orthorhombic Ge4HfNi4Zr2 (space group Immm, #71)
functional: PBEsol+DMFT
calculated band gap: 0.00 eV

monoclinic C2I4O2Pt2 (space group C2/c, #15), pressure: 2 GPa
functional: r2SCAN+D3(BJ)
volume: 25.2 Å³ per atom

tetragonal BeCd3Te4 (space group I-42m, #121), [100]–[001] shear strain: +2.25%
functional: r2SCAN
energy relative to the unstrained cell: 1.231 meV/atom
shear stress: 0.554 GPa

PtNi6Cu (space group P4/mmm)
functional: MACE-MPA-0 (machine-learned potential)
elastic constant C44: 124.7 GPa
Poisson's ratio (Hill average): 0.304
longitudinal speed of sound in a polycrystal: 5.403 km/s
transverse speed of sound in a polycrystal: 2.867 km/s
elastic Debye temperature: 420.1 K

orthorhombic Mg3O4Ta (space group Cmmm, #65)
functional: r2SCAN-L
density of states within about 0.2 eV of the Fermi level: 0.324 states/eV per atom

monoclinic C10H18 (space group P21/c, #14)
functional: r2SCAN+D3(BJ)
remark: doubtful
hole mass (harmonic mean over directions): 2.631 m_e

trigonal Ir2PdSi2 (space group P-3m1, #164)
functional: LDA
density of states within about 0.2 eV of the Fermi level: 0.547 states/eV per atom

rhombohedral Au2CuSb4 (space group R-3m, #166)
functional: BEEF-vdW
density of states within about 0.2 eV of the Fermi level: 0.489 states/eV per atom

bcc Pb, [001] axis strained by +1%, remaining dimensions unchanged
functional: r2SCAN
density of states within about 0.2 eV of the Fermi level: 0.575 states/eV per atom
mean Fermi velocity: 13.46 10⁵ m/s
energy relative to the unstrained cell: 0.231 meV/atom
uniaxial stress, positive in tension: 0.274 GPa

trigonal AlGaNp (space group P3m1, #156)
functional: HISS
calculated band gap: 0.00 eV

TiAl6 (space group C2/m)
functional: HSE06
elastic Debye temperature: 376.5 K

orthorhombic Cu2Rh5 (space group Immm, #71), with the lattice vectors of Co5Cu2
functional: HSE06
calculated band gap: 0.00 eV

LiZrPtGa (space group F-43m)
functional: PBEsol
volume: 15.4 Å³ per atom

tetragonal SeSiV (space group P4/nmm, #129)
functional: r2SCAN+rVV10
density: 5.246 g/cm³
mean distance to the nearest neighbour: 2.492 Å
lattice constant a: 3.335 Å
lattice constant c: 8.995 Å
mean distance from the V site to its 8 nearest neighbours: 2.560 Å

monoclinic O6Sr3W (space group C2/m, #12)
functional: HSE06
shortest distance from W to its first shell of neighbours: 1.925 Å
longest distance from W to its first shell of neighbours: 1.928 Å

InSb (space group Pmna), +3% uniaxial strain along [001]
functional: HSE06
calculated band gap: 0.00 eV
expt.: unstrained InSb (zincblende, F-43m): band gap = 0.18 eV (298 K)

trigonal Ag2CsSe2Tl (space group P-3m1, #164)
functional: GAM
hole mass (harmonic mean over directions): 0.613 m_e
shear modulus (Hill average): 11.32 GPa
Young's modulus (Hill average): 29.12 GPa
elastic constant C11: 49.70 GPa
elastic constant C12: 22.43 GPa

CaIn (space group Pm-3m)
functional: HSE06
bulk modulus: 35 GPa

triclinic CsS3Si (space group P-1, #2)
functional: PBEsol
density: 3.119 g/cm³
mean distance to the nearest neighbour: 2.410 Å
lattice constant a: 6.170 Å
lattice constant b: 6.974 Å
lattice constant c: 7.654 Å
mean distance from the Si site to its 5 nearest neighbours: 2.237 Å

rhombohedral Cs4HgP2 (space group R-3m, #166)
functional: PET-OMAD-S (machine-learned potential)
lowest optical phonon at the zone centre (negative if imaginary): 30.04 cm⁻¹

tetragonal B2FeMo2 (space group P4/mbm, #127)
functional: r2SCAN+rVV10
reflectance at 589 nm: 57.07 %
refractive index at 589 nm: 3.361
extinction coefficient at 589 nm: 3.507
refractive index at 193 nm: 2.008
extinction coefficient at 193 nm: 2.510

KLi2AcBi2 (space group P-3m1)
functional: r2SCAN
electron effective mass: 0.61 electron masses

tetragonal HfO4Zr (space group P-4m2, #115), ε_biax = +2.4% in the (001) plane
functional: GW (G0W0@PBE)
calculated band gap: 5.33 eV

La2CoLiC (space group P4/mmm)
functional: optB88-vdW
density of states within about 0.2 eV of the Fermi level: 0.610 states/eV per atom